At the r²SCAN+rVV10 level, BiGaS3 (space group #40) shows a conduction-band effective mass of 0.35 m_e. At the r²SCAN+rVV10 level, KRbS2SiTe (space group #12) shows a conduction-band effective mass of 1.00 m_e. According to r²SCAN+rVV10, Au2SnF8 (space group P-1) has a conduction-band effective mass of 4.70 m_e. At the r²SCAN+rVV10 level, AgCl6Cs2Pm (space group #225) shows a conduction-band effective mass of 3.90 m_e. At the r²SCAN+U+rVV10 level, AlBr6Mn (space group #12) shows a conduction-band effective mass of 2.20 m_e. According to DFT-r2SCAN, FO2PbSc (space group #99) has a conduction-band effective mass of 0.39 m_e. According to r²SCAN+rVV10, Cs3DyLa2S6 (space group #12) has a conduction-band effective mass of 0.55 m_e. According to r²SCAN+rVV10, Cl7Na3Te (space group #8) has a conduction-band effective mass of 3.60 m_e. At the r²SCAN+U level, BaCrWO6 (space group C2) shows a conduction-band effective mass of 7.20 m_e. According to r²SCAN+U+rVV10, Br6RbW (space group #15) has a conduction-band effective mass of 2.80 m_e. At the r²SCAN+rVV10 level, Ba3GdLuS6 (space group R-3c) shows a conduction-band effective mass of 0.97 m_e. At the r²SCAN+rVV10 level, BaCuAs (space group P-6m2) shows a conduction-band effective mass of 1.80 m_e. At the r²SCAN+rVV10 level, Cu2HfS3 (space group #11) shows a conduction-band effective mass of 0.74 m_e. According to r²SCAN+rVV10, ordered Mg0.5Hg0.5Se0.5S0.5 (space group #160) has a conduction-band effective mass of 0.11 m_e. According to r²SCAN+rVV10, Br6LiPtRb (space group #149) has a conduction-band effective mass of 5.60 m_e. According to DFT-r2SCAN, O3SrTc (space group #74) has a conduction-band effective mass of 0.54 m_e. At the r²SCAN+rVV10 level, Cl7RbSn3 (space group #12) shows a conduction-band effective mass of 0.53 m_e. According to DFT-r2SCAN, Ca2CoH6Li (space group #225) has a conduction-band effective mass of 5.10 m_e. At the DFT-r2SCAN level, AgMnS2 (space group #2) shows a conduction-band effective mass of 0.45 m_e. At the r²SCAN+U level, BaLa3Mn4O10 (space group #9) shows a conduction-band effective mass of 3.00 m_e. At the r²SCAN+rVV10 level, KScGeSe3 (space group P21/m) shows a conduction-band effective mass of 0.43 m_e. According to DFT-r2SCAN, Ag2(HF)2(HF2)F2 (space group C2/c) has a conduction-band effective mass of 9.60 m_e. According to DFT-r2SCAN, N2Na4O2W (space group #2) has a conduction-band effective mass of 0.69 m_e. At the r²SCAN+rVV10 level, AlCa3Sb3 (space group #64) shows a conduction-band effective mass of 0.48 m_e. At the DFT-r2SCAN level, LiO6OsPm2 (space group #14) shows a conduction-band effective mass of 3.60 m_e. At the DFT-r2SCAN level, Ba2O3Pd (space group #71) shows a conduction-band effective mass of 0.46 m_e. According to r²SCAN+U, CaV5O7 (space group P21/c) has a conduction-band effective mass of 11.00 m_e. At the r²SCAN+U level, NiGeF6 (space group R-3) shows a conduction-band effective mass of 9.40 m_e. According to r²SCAN+rVV10, C18H9BBrF2N3 (space group #2) has a conduction-band effective mass of 5.40 m_e. At the r²SCAN+U level, Cr2GaO6V (space group #146) shows a conduction-band effective mass of 19.00 m_e. According to r²SCAN+U, K2O6SbU (space group #225) has a conduction-band effective mass of 1.90 m_e. At the r²SCAN+rVV10 level, ordered Mg0.5Cd0.5Te (space group #122) shows a conduction-band effective mass of 0.17 m_e.